Computed values

optB88-vdW//rev-vdW-DF2 gives the surface reaction AlCl3(ads) → AlCl2(ads) + Cl(ads) on Al/Ir-terminated IrAl(110) initially covered with 9.8 F adatoms per nm² (1.02 nm² cell) (remark: the same calculation in rev-vdW-DF2 missed its lab check on clean surfaces' barriers; the layer has a lower arrangement that the search missed; the surface itself rearranges; counts from the reactant's rearranged layer; the search may have missed a lower arrangement of the layer; may include a further rebuilding of the surface; any barrier to entering the layer is left out) an E_TS − E(gas-phase reactant) of -2.28 eV.